Calculated properties

| Crystal | Case | Theory | Remark | Result |
|---|---|---|---|---|
| hydroxylated α-Al₂O₃(0001) termination with 15.3 μ-OH/nm² | Al atom (bonded to F and 2 C, and to O of the surface) of intact adsorbed AlMe2F, surface coverage 0.73 nm⁻² | HSE06 ΔSCF on r²SCAN+rVV10 geometries | its lab check passed, but had no case like this; its calibration, in a metal, may not carry over | core-level Al 2p3/2 binding energy (from the vacuum level of the adsorbate-free surface, calibrated to one measured line) 77.63 eV |
| clean (110) surface of NiAl | surface Al atom (bonded to 6 Ni and 4 Al, and to O of the adsorbate; 0.1 Å above the adsorbate-free surface's top heavy atom; one of 2 alike) beside intact adsorbed W(CO)6, surface coverage 1.08 nm⁻² | PBEsol ΔSCF on r²SCAN+rVV10 geometries | its lab check passed, but had no case like this; its calibration, in a metal, may not carry over; at best metastable, as a reacted form is lower | core-level Al 2p3/2 binding energy (from the Fermi level, calibrated to one measured line) 72.99 eV |